Computed values

At the LDA level, the (101) surface of Bi2CoTi4 in I4/mcm (6.5 Å thick layer) shows a N(E) within ~0.2 eV of EF of 1.254 states/eV per atom.

According to LDA, SnPd6Ca2 in P-3m1 has a N(E) within ~0.2 eV of EF of 0.406 states/eV per atom.

According to LDA, the (110) surface of Cu5ScY4 in P4/mmm (9.6 Å thick layer) has a N(E) within ~0.2 eV of EF of 0.915 states/eV per atom.

According to GGA-PBEsol, YbAuIn2 in Cmcm (remark: doubtful) has a N(E) within ~0.2 eV of EF of 2.141 states/eV per atom.

According to GGA-PBEsol, the (100) surface of CuYBC in P4/nmm (5.3 Å thick layer) has a N(E) within ~0.2 eV of EF of 0.269 states/eV per atom.

At the HISS level, the (101) surface of Zn2Hf3 in P4/mmm (12.7 Å thick layer) shows a N(E) within ~0.2 eV of EF of 0.583 states/eV per atom.

At the HSE12s level, a (110) film of WVNbTa (≈11 Å thick, Nb → Mo substitution at the outermost Nb sites) shows a N(E) within ~0.2 eV of EF of 0.902 states/eV per atom.

At the r²SCAN+SOC level, the (100) surface of SnPd2La2 in P4/mbm (11.7 Å thick layer) shows a N(E) within ~0.2 eV of EF of 0.526 states/eV per atom.

At the PBEsol+SOC level, a (11-20) film of IrLaAs2 (thickness ≈ 10 Å, indices referred to the ordered cell, Ce substituted for the outermost La) shows a N(E) within ~0.2 eV of EF of 1.213 states/eV per atom, a maximum spin magnetic moment on a single atom of 0.714 Bohr magnetons and a maximum magnitude of the site-projected orbital moment of 0.729 Bohr magnetons.

According to HISS, the (101) surface of CaAuBi2 in P4/nmm (12.6 Å film) has a N(E) within ~0.2 eV of EF of 0.304 states/eV per atom.

At the r²SCAN level, a (001) film of GaIn5Mg4 (thickness ≈ 14 Å, indices referred to the ordered cell, Hg substituted for the outermost In) (remark: doubtful) shows a N(E) within ~0.2 eV of EF of 0.378 states/eV per atom.

According to GGA-PBEsol, the (010) surface of Ta2Mo2C3 in C2/m (7.7 Å film) has a N(E) within ~0.2 eV of EF of 0.542 states/eV per atom.

At the r²SCAN+SOC level, the (100) surface of ScAgAs2 in P4/nmm (9.6 Å film) shows a N(E) within ~0.2 eV of EF of 0.285 states/eV per atom.

At the GGA-PBEsol level, the (110) surface of PdAu8 in I4/mmm (12.2 Å film) (remark: doubtful) shows a N(E) within ~0.2 eV of EF of 0.264 states/eV per atom.

According to HSE06, a (110) film of Ir8Ru (~12 Å thick ({100} of the parent cubic lattice), outermost Ir replaced by Au) has a N(E) within ~0.2 eV of EF of 0.750 states/eV per atom.

At the HSE06 level, NbTiGe in I4/mmm shows a N(E) within ~0.2 eV of EF of 0.432 states/eV per atom.